Calculated properties

bare W(110) slab, reaction [CH3S]* + MoCl5 → Cl* + [CH3S]MoCl4 at a full inhibitor layer of methanethiol (bound by MeSH → CH3S* + ½ H2; 8.1 per nm²), less one molecule per cell,, 10 Pa gas pressure, 1.48 nm² cell by transition-state theory on r2SCAN+rVV10 (remark: not checked against measurements; each molecule is taken to wait as the bound ion; from a constrained structure, not a true saddle; the adsorbed precursor is ionized, so this holds only at about one per cell; the products lie above the transition state; the reference layer relaxed to a lower form; with estimated vibrations) → log10 of the net rate per site in s⁻¹, ignoring competing reactions (250 °C) -2.5, log10 of the net rate per site in s⁻¹, ignoring competing reactions (400 °C) 0.7, log10 of the net rate per site in s⁻¹, ignoring competing reactions (550 °C) 2.6
amorphous Al2O3 with 7.2 OH/nm², reaction [C5H7O2]* + MoO2Cl2 → Cl* + [C5H7O2]MoO2Cl* at a full inhibitor layer of acetylacetone (enol) (bound by Hacac + OH* → C5H7O2* + H2O; 3.6 per nm²), 10 Pa gas pressure, 1.11 nm² cell by transition-state theory on r2SCAN+rVV10 (remark: not checked against measurements; a product has no bond to the surface, and might desorb; from a constrained structure, not a true saddle; one patch of a glass that a learned potential made; the product can fall back, so it assumes a further step that takes 1 s; the slab has a lower form; with estimated vibrations) → log10 of the net rate per site in s⁻¹, ignoring competing reactions (250 °C) -8.0, log10 of the net rate per site in s⁻¹, ignoring competing reactions (400 °C) -6.4, log10 of the net rate per site in s⁻¹, ignoring competing reactions (550 °C) -6.4
methylated amorphous SiO2 with 2.8 Si-CH3/nm² and 1.4 OH/nm² (model of SiOCH), reaction O-H* + Ru(dmbd)(CO)3 → O-Ru(CO)3(dmbd·H)* (Ru(dmbd)(CO)3 = tricarbonyl(2,3-dimethylbutadiene)ruthenium) at a full inhibitor layer of (dimethylamino)trimethylsilane (bound by SiMe3(NMe2) + H* → SiC3H9* + C2H7N; 0.7 per nm²), 10 Pa gas pressure, 1.45 nm² cell by transition-state theory on rev-vdW-DF2//r2SCAN+rVV10 (remark: not checked against measurements; an unconfirmed saddle; one patch of a glass that a learned potential made; the product can fall back, so it assumes a further step that takes 1 s; the slab may have a lower form; with estimated vibrations) → log10 of the net rate per site in s⁻¹, ignoring competing reactions (150 °C) -19.9, log10 of the net rate per site in s⁻¹, ignoring competing reactions (250 °C) -19.0, log10 of the net rate per site in s⁻¹, ignoring competing reactions (350 °C) -18.4
bare Ru(0001) slab, reaction Ru(tmm)(CO)3 → Ru(tmm)(CO)3* (between the inhibitors; Ru(tmm)(CO)3 = tricarbonyl(trimethylenemethane)ruthenium) at a full inhibitor layer of pivalic acid (bound by tBuCOOH → C5H9O2* + ½ H2; 3.8 per nm²), less one molecule per cell,, 10 Pa gas pressure, 1.57 nm² cell by transition-state theory on rev-vdW-DF2//r2SCAN+rVV10 (remark: not checked against measurements; from a constrained structure, not a true saddle; the inhibitors move aside, over an unknown barrier; the top may be a constrained point on the way into the layer; with estimated vibrations) → log10 of the net rate per site in s⁻¹, ignoring competing reactions (150 °C) -6.6, log10 of the net rate per site in s⁻¹, ignoring competing reactions (250 °C) -5.7, log10 of the net rate per site in s⁻¹, ignoring competing reactions (350 °C) -5.0
a-Si3N4 with 4.3 NH2/nm² and 4.3 NH/nm², reaction N-H* + B2H6 → N-B2H5* + H2, 10 Pa gas pressure, 1.16 nm² cell by transition-state theory on rev-vdW-DF2//r2SCAN+rVV10 (remark: this method missed its lab check on sticking probabilities; a higher saddle may lie on the way; its edge-sharing tetrahedra may be unusually reactive; one patch of a glass that a learned potential made; other bonds change too; the saddle may be that of another motion; the slab has a lower form; with estimated vibrations) → log10 of the net rate per site in s⁻¹, ignoring competing reactions (150 °C) -16.4, log10 of the net rate per site in s⁻¹, ignoring competing reactions (250 °C) -13.0, log10 of the net rate per site in s⁻¹, ignoring competing reactions (350 °C) -10.7, log10 of the net rate per site in s⁻¹, ignoring competing reactions (450 °C) -9.0
hydroxylated m-ZrO2(-111) with 4.5 × 10¹⁴ bridging OH/cm², reaction [C2H5O]* + MoO2Cl2 → Cl* + [C2H5O]MoO2Cl at a full inhibitor layer of ethanol (bound by EtOH + OH* → C2H5O* + H2O; 4.5 per nm²), less one molecule per cell,, 10 Pa gas pressure, 1.33 nm² cell by transition-state theory on rev-vdW-DF2//r2SCAN+rVV10 (remark: not checked against measurements; no saddle was found; the products lie above the transition state; with estimated vibrations) → log10 of the net rate per site in s⁻¹, ignoring competing reactions (250 °C) 4.2, log10 of the net rate per site in s⁻¹, ignoring competing reactions (400 °C) 4.2, log10 of the net rate per site in s⁻¹, ignoring competing reactions (550 °C) 4.1
clean TiN(100) surface, reaction Ru(tmm)(CO)3 → Ru(tmm)(CO)2* + CO* (Ru(tmm)(CO)3 = tricarbonyl(trimethylenemethane)ruthenium) at a full inhibitor layer of aniline (bound by aniline → C6H6N* + ½ H2; 4.5 per nm²), 10 Pa gas pressure, 1.78 nm² cell by transition-state theory on optB88-vdW//r2SCAN+rVV10 (remark: not checked against measurements; from a constrained structure, not a true saddle; its electronic state is in doubt; the final products' energy is unknown; the inhibitors move aside, over an unknown barrier; with estimated vibrations) → log10 of the net rate per site in s⁻¹, ignoring competing reactions (150 °C) -52.2, log10 of the net rate per site in s⁻¹, ignoring competing reactions (250 °C) -42.7, log10 of the net rate per site in s⁻¹, ignoring competing reactions (350 °C) -36.2
amorphous HfO2 with 6.7 OH/nm², reaction Ta(NMe2)5 → Ta(NMe2)4* + NMe2* (with one of the surface's OH pulled off it and onto the Ta, so that the unit has no bond to the surface; Ta(NMe2)5 = pentakis(dimethylamido)tantalum), 10 Pa gas pressure, 1.19 nm² cell by transition-state theory on optB88-vdW//r2SCAN+rVV10 (remark: r2SCAN+rVV10 missed its lab check on sticking probabilities; a lower, reacted state exists; a product has no bond to the surface, and might desorb; crowded by its periodic images; one patch of a glass that a learned potential made; the product can fall back, so it assumes a further step that takes 1 s; with estimated vibrations) → log10 of the net rate per site in s⁻¹, ignoring competing reactions (150 °C) -4.0, log10 of the net rate per site in s⁻¹, ignoring competing reactions (250 °C) -6.1, log10 of the net rate per site in s⁻¹, ignoring competing reactions (350 °C) -7.7, log10 of the net rate per site in s⁻¹, ignoring competing reactions (450 °C) -8.9